DFT results

* β-NbPt₃, substitutional Ag impurity at the Nb site (site 2 of 2), 1 out of 8: GAM density of states within about 0.4 eV of the Fermi level 0.657 states/eV per atom
* barium strontium silicide BaSrSi (Pnma): PBEsol volume 34.7 Å³ per atom
* LaYBi intermetallic (I4/mmm), (001)-oriented surface, 8.9 Å thick film: vdW-DF-cx work function 2.38 eV
* Sr₅Ag₂In intermetallic (Fmmm), neutral In-on-Ag antisite (site 2 of 2), 32 atoms per supercell: vdW-DF3-opt2 (remark: doubtful: a label or description may not fit the structure that was computed) density of states within about 0.4 eV of the Fermi level 0.846 states/eV per atom
* PH4I (P4/nmm), Mo substituting for P, 1 in 8: revTPSS net spin moment of the cell 1 μB, largest spin moment on one atom 0.917 μB
* Nb₂Co₂In intermetallic (P4/mbm), (100)-oriented surface, 14.0 Å thick film: r2SCAN mean distance to the nearest neighbour 2.519 Å, distance between the film's outermost nuclei 12.40 Å, shortest distance between two atoms 2.393 Å
* dihafnium silicide (Hf₂Si) (I4/mcm), substitutional Be impurity at the Si site, 1 out of 8: optB86b-vdW density of states within about 0.4 eV of the Fermi level 0.640 states/eV per atom
* Ba3WO6 (P21/c), N substituting for O (site 1 of 3), 8.33% N: HSE06 calculated widest gap near the Fermi level 2.483 eV, calculated gap between filled and empty levels 2.483 eV, net spin moment of the cell 1 μB, largest spin moment on one atom 0.680 μB
* CaPtZn3 (Cmcm): SOGGA calculated band gap 0.00 eV
* ordered CdS₀.₂₅Se₀.₇₅ (C2/m), (010)-oriented surface, 3.9 Å thick film: HSE06 (remark: doubtful: it includes the strain energy of another functional's geometry) surface energy 0.33 J/m²
* lanthanum iridium antimonide LaIrSb (P-62m): r2SCAN lowest optical phonon at the zone centre (negative if imaginary) 43.21 cm⁻¹
* Sc₈C₃O (R-3m), substitutional Ta impurity at the Sc site (next to 3 C), 1 out of 16: PET-OMAD-S (machine-learned potential) substitution energy -0.26 eV
* TiSnSe4 (C2/m), sheet, 1 layer: r²SCAN+D3(BJ) (remark: doubtful: it includes the strain energy of another functional's geometry) energy of formation -0.71 eV per atom
* SrMgAg intermetallic (P4/nmm), (100)-oriented surface, 6.8 Å thick film: r2SCAN density of states within about 0.2 eV of the Fermi level 0.651 states/eV per atom
* hafnium chromium silicide Hf₂Cr₃Si (P6₃/mmc), substitutional Ge impurity at the Si site, doped with 16.7% germanium: MS0 density of states within about 0.4 eV of the Fermi level 0.852 states/eV per atom
* CaRh2GaGe (P4/nmm), (100) surface, 6.2 Å film: PBEsol density of states within about 0.2 eV of the Fermi level 0.452 states/eV per atom